Computed values

According to HSE06, Hf2CN4 in P-3m1 has a lattice thermal conductivity along the most conductive direction at 300 K from the Boltzmann transport equation with HSE06 of 3.44 W/m-K.
According to revTPSS, Al5Ag3Ba in Cmcm has a calculated E_g of 0.0 eV.
At the r2SCAN level, Pr3O4I in Cmcm shows a V/N of 21 Å³ per atom.
According to r2SCAN, the (11-20) surface of Hf6NiTe2 in P-62m (no spin) has a surface energy per unit area of 1.5 J/m^2.
According to optB86b-vdW, TlBr2 in Pnna has a crystal density of 5.66 g/cm³ and an energy above the convex hull of competing phases of -7 meV/atom.
At the r2SCAN level, LaPt8As2 in C2/m shows a r2SCAN logarithmically averaged phonon energy ħω_log of 8.8 meV, a defect-free London length λ_L with the r2SCAN functional of 68 nm, an intrinsic coherence length ξ_0 from r²SCAN of 3681 nm and a twice the first moment of the Eliashberg function α²F(ω) in r2SCAN of 53 meV².
At the r2SCAN level, defect chalcopyrite In2ZnSe4 shows a magnetization M of 0.0 μB/atom.
At the r2SCAN level, HfTa2C3 in Immm shows a crystal density of 13.87 g/cm³, an energy above the convex hull of competing phases of 4 meV/atom, a crystal binding energy relative to isolated atoms of 8.36 eV per atom and a N(E_F) of 0.26 per eV per atom.
According to r2SCAN, In5Lu3O12 in Ia-3d has a shear modulus μ of 56 GPa and an elastic modulus of 150 GPa.
At the r2SCAN level, NiMgF6 in R-3 shows a crystal density of 3.73 g/cm³, an energy above the convex hull of competing phases of -83 meV/atom and a crystal binding energy relative to isolated atoms of 3.96 eV per atom.
At the r2SCAN level, Ta3Si4 in I4/mmm shows a crystal density of 10.28 g/cm³, an energy above the convex hull of competing phases of 191 meV/atom, a crystal binding energy relative to isolated atoms of 6.38 eV per atom and a N(E_F) of 0.38 per eV per atom.
According to r²SCAN+rVV10, a (102) slab of Cd3Na13 in Amm2 has a surface energy per unit area of 0.3 J/m^2.